{"compound": "Rh2CuSn2", "space_group": "Pmma, #51", "method": "DFT (r2SCAN)", "elastic tensor component C11 [GPa]": 253, "elastic tensor component C12 [GPa]": 102, "elastic tensor component C13 [GPa]": 102, "elastic tensor component C22 [GPa]": 233, "elastic tensor component C23 [GPa]": 121, "elastic tensor component C33 [GPa]": 269}
{"compound": "CrVMoO6", "space_group": "P4_2nm, #102", "method": "r2SCAN+U", "elastic tensor component C11 [GPa]": 326, "elastic tensor component C12 [GPa]": 215, "elastic tensor component C13 [GPa]": 174, "elastic tensor component C33 [GPa]": 455, "elastic tensor component C44 [GPa]": 131, "elastic tensor component C66 [GPa]": 235}
{"compound": "TiPdAl2", "space_group": "P4/mmm, #123", "method": "DFT (r2SCAN)", "elastic tensor component C11 [GPa]": 217, "elastic tensor component C12 [GPa]": 90.8, "elastic tensor component C13 [GPa]": 122, "elastic tensor component C33 [GPa]": 177, "elastic tensor component C44 [GPa]": 114, "elastic tensor component C66 [GPa]": 80.5}
{"compound": "NiIr", "space_group": "C2/m, #12", "method": "DFT (r2SCAN)", "elastic tensor component C46 [GPa]": 22.3}
{"compound": "Sc2Ti2C3", "space_group": "C2/m, #12", "method": "DFT (r2SCAN)", "elastic tensor component C46 [GPa]": 1.2}
{"compound": "Eu3GaP3", "space_group": "Cmce, #64", "method": "r2SCAN+rVV10", "elastic tensor component C11 [GPa]": 111, "elastic tensor component C12 [GPa]": 32.4, "elastic tensor component C13 [GPa]": 23.5, "elastic tensor component C22 [GPa]": 104, "elastic tensor component C23 [GPa]": 35.1, "elastic tensor component C33 [GPa]": 123}
{"compound": "Ba4HfAs4", "space_group": "P4_2/nmc, #137", "method": "r2SCAN+rVV10", "elastic tensor component C11 [GPa]": 60.1, "elastic tensor component C12 [GPa]": 35.2, "elastic tensor component C13 [GPa]": 29.6, "elastic tensor component C33 [GPa]": 56.7, "elastic tensor component C44 [GPa]": 15.9, "elastic tensor component C66 [GPa]": 30.2}
{"compound": "Sc4AsTe4", "space_group": "C2/m, #12", "method": "r2SCAN+rVV10", "elastic tensor component C46 [GPa]": -4.8}